CaBiS₂Cl in C2/m, #12; HSE; theoretical E_g 2.81 eV
Rb₂CeNpS₄ in P2/m, #10; r2SCAN+rVV10; theoretical E_g 0.78 eV
C₂₂H₂₆O₆S in Amm2, #38; r2SCAN+rVV10; theoretical E_g 3.13 eV
Sc₂MgSb₂ in P4/mbm, #127; r²SCAN; theoretical E_g 0.00 eV